[r2SCAN meta-GGA] YSc6InN8 [C2/m], +3% biaxial strain in the (001) plane: d_max from In to its first coordination shell = 2.464 Å, strain component in the direction normal to (001) = -1.554 %
[r2SCAN meta-GGA] K4InBrCl4 [Cm], +1.2% biaxial strain in the (001) plane: d_max from In to its first coordination shell = 3.267 Å, strain component in the direction normal to (001) = -0.890 %
[r2SCAN meta-GGA] Fe6In2SnPb3 [Imm2] (remark: not the ground state): d_max from In to its first coordination shell = 2.702 Å
[r2SCAN meta-GGA] In₂Au₄BiSb [No. 38]: d_max from In to its first coordination shell = 3.226 Å
[r2SCAN meta-GGA] InGa₃N₃Sb [No. 8], -2.4% biaxial strain in the (001) plane: d_max from In to its first coordination shell = 2.515 Å, strain component in the direction normal to (001) = 2.776 %
[r2SCAN meta-GGA] Rh2Al3In3 [Pmc21]: d_max from In to its first coordination shell = 3.471 Å
[r2SCAN meta-GGA] InS [Pnnm]: d_max from In to its first coordination shell = 2.801 Å
[HSE06 hybrid DFT] Ba₂SrIn₂As₄ [No. 12], +1.6% biaxial strain in the (001) plane: d_max from In to its first coordination shell = 2.858 Å, strain component in the direction normal to (001) = -0.956 %
[HSE06 hybrid DFT] Al₂InAs₃ [No. 36], +0.75% uniaxial strain along [001]: d_max from In to its first coordination shell = 2.648 Å, avg. transverse strain ε_T = -0.146 %
[r2SCAN meta-GGA] CaAuIn [No. 62], at 3 GPa: d_max from In to its first coordination shell = 2.855 Å, volume strain ε_V = -4.167 %
[HSE06 hybrid DFT] ordered In₀.₅Al₀.₅Te [No. 8], +3% uniaxial strain along [100]: d_max from In to its first coordination shell = 4.232 Å, avg. transverse strain ε_T = -0.948 %
[r2SCAN meta-GGA] In₅BAs₆ [No. 6], +1% biaxial strain in the (001) plane: d_max from In to its first coordination shell = 2.781 Å, strain component in the direction normal to (001) = -0.539 %